| formula | system | theory | remark | ground-state q_Bader(Si) [e] | Si Bader charge (core-hole state, incl. hole charge) [e] | Bader electrons gained by the adsorbate upon core-hole creation (overestimates the charge transfer) |
|---|---|---|---|---|---|---|
| Si(100)-(2×1), with one OH and one H on each dimer, and every OH on the same side of the row | Si atom (in C4H12NSi; bonded to 2 H and N, and to O of the surface) of the adsorbed product of the step O-H* + SiH2(NEt2)2 → O-SiH2(NEt2)* + HNEt2, coverage 0.85 per nm² | r2SCAN on r2SCAN+rVV10 geometries | the surface is metastable, as it has a lower form; the product may have lower forms | 2.88 | 2.50 | 0.28 |
| pristine CoSi2(111) terminated by a complete Si–Co–Si triple layer | Si atom (bonded to 3 H, and to Co and Si of the surface) of intact adsorbed SiH3, coverage = 0.91/nm2 | r2SCAN on r2SCAN+rVV10 geometries | - | 1.82 | 0.81 | 1.07 |